First-principles data

TaN (space group P-6m2), cleavage on the (11-20) plane, WC-type structure, cut between atomic planes 1.47 Å apart, with Ta and N outermost on both sides / r2SCAN (remark: r2SCAN probably overstates the clean faces' magnetism) / rigid separation energy (at a rigid opening of 1.05 Å): 5.621 J/m² / rigid separation energy (at a rigid opening of 1.4 Å): 6.802 J/m² / rigid separation energy (at a rigid opening of 1.9 Å): 7.480 J/m² / rigid separation energy (at a rigid opening of 2.6 Å): 7.753 J/m² / rigid separation energy (at a rigid opening of 3.6 Å): 7.881 J/m² / rigid separation energy (rigidly separated, far apart): 7.937 J/m²
HfO2/nitrided-SiO2 gate stack on Si(001), Si atom (bonded to 4 Si at 2.31 to 2.47 Å; 0.0 Å from the defect's centre; 0.5 Å into the Si from the Si/SiO2 interface at the channel's upper face) at a Si dangling bond (backed by three Si) (charge -1; 0.5 Å into the Si from the Si/SiO2 interface at the channel's upper face) in a stack / r²SCAN ΔSCF on HSE06 geometries (remark: atoms' shifts narrowly missed their lab check; one small model of the interface; the frozen core made Si's shifts 12% too large in test molecules) / core-level Si 2p binding-energy shift (relative to the mean line inside the Si without the defect): -0.92 eV
SiHBr2(a) → SiBr2(a) + H(a) on the Si-terminated (110) face of Mo3Si / r²SCAN+rVV10//rev-vdW-DF2 (remark: the same calculation in rev-vdW-DF2 missed its lab check) / activation barrier from the adsorbed reactant: 0.40 eV
single phosphorus solute atom on a substitutional site 3.0 Å below the (10-10) surface of ruthenium / RPBE on rescaled rev-vdW-DF2 geometries (remark: the same calculation in rev-vdW-DF2 missed its lab check on pure metals) / substitution energy (P taken from gaseous PH3 minus 3/2 H2, Ru returned to solid Ru): 0.93 eV / segregation energy (from the like site 4.6 Å deep, negative if this site is favored): 0.18 eV
a-SiO2 with a surface OH coverage of 4.1 per nm², reaction O-[C3H9Si]* + Si2Cl6 → O-Si(SiCl3)Cl2* + [C3H9Si]Cl at a full inhibitor layer of (dimethylamino)trimethylsilane (bound by SiMe3(NMe2) + H* → SiC3H9* + C2H7N; 2.8 per nm²), 1.45 nm² cell / r²SCAN+rVV10 (remark: an unconfirmed saddle; one patch of a glass that a learned potential made; the slab has a lower form) / Bader charge of the reacting O atom at the transition state: -1.66 e / Bader charge of the reacting Cl atom at the transition state: -0.73 e
La–Ce co-doped polar o-phase HfO2 (Pca2_1) with La on 6.25% and Ce on 3.12% of cation sites, compensated by vacancies on 1.56% of O sites, stress-free, one quasi-random Hf29La2CeO63 cell, single domain, axis 1 the long one and 3 along the polarization as counted from fluorite / PBEsol (remark: not checked against measurements) / piezoelectric constant e33: -1.40 C/m² / piezoelectric constant e31: -1.30 C/m² / piezoelectric constant e32: -1.31 C/m² / piezoelectric constant e15: -0.20 C/m² / piezoelectric constant e24: 0.65 C/m²
Σ49 (9-14)[11-2] symmetric tilt grain boundary in bcc Ta / r2SCAN (remark: not checked against measurements; may depend on the cell's size) / work of separation: 4.32 J/m²
aqueous GeHF2-SiH3 + OH⁻ reaction (Ge–Si cleavage, SiGe cluster model), 3 further explicit waters, etchant at 1 mol/L, associative path / DLPNO-CCSD(T)/CBS//B3LYP-D4 plus ωB97M-V/SMD solvation (remark: this method missed its lab check; in ωB97M-V/SMD it lies below a neighboring minimum, so is no barrier from that side) / Gibbs energy of the third transition state relative to the separated reactants (H transfer, 25 °C): 80.5 kJ/mol
amorphous Al2O3, reaction Al-O + CH3OH → Al-OCH3 + H-O of one molecule with one Al-O bond, at one 1.73 Å bond picked for a low transition state, with the attacked Al bonded to 4 O, and the leaving O to 3 Al at angles of 127° and 134° to the bond / PBE0-D3(BJ) on r²SCAN+rVV10 geometries (remark: not checked against measurements; a learned potential made the glass; other bonds change too; the search is unsure in glasses with a metal; includes a lasting rearrangement of the glass) / energy of the molecule beside the bond before it reacts (relative to the free gas and the empty glass): 0.78 eV
low-density amorphous InGaZnO4 (5.24 g/cm³), O atom (neighbours Ga at 1.80 Å (which has 4 O), Zn at 1.92 Å (4 O), Zn at 1.94 Å (2 O); 2.68 Å from the defect) at an O vacancy (charge 0; the missing O was bonded to 1 Ga and 2 Zn; nearest metals Zn at 1.4 Å, Zn at 1.6 Å, Ga at 1.6 Å, Zn at 3.5 Å and Ga at 3.6 Å) / r2SCAN (remark: not checked against measurements; a learned potential made the glass; with the core hole its sign may differ) / initial-state O 1s binding-energy shift (relative to its element's mean in the defect-free film): -0.14 eV / initial-state O 1s binding-energy shift (relative to the same atom without the defect): 0.23 eV
cubic diamond (carbon), Ce(C) defect / DD-RSH-CAM (remark: not converged with the cell's size; less sure for a partly filled d or f shell; not checked against measurements) / transition level above valence band (+2/+1): 0.83 eV / transition level below conduction band (+2/+1): 4.73 eV / transition level above valence band (+1/0): 1.48 eV / transition level below conduction band (+1/0): 4.08 eV / transition level above valence band (0/-1): 4.94 eV / transition level below conduction band (0/-1): 0.62 eV
unpassivated silicon (100) in the p(2×2) tilted-dimer structure, surface Si atom (bonded to H and 3 Si; 0.2 Å below the adsorbate-free surface's top heavy atom) beside reacted SiH4 (split into SiH3 (on Si) and H (on Si)), coverage 0.85 per nm² / r²SCAN+rVV10 (remark: other products may be lower) / bond length Si-H: 1.49 Å / shortest bond length Si-Si: 2.36 Å / longest bond length Si-Si: 2.44 Å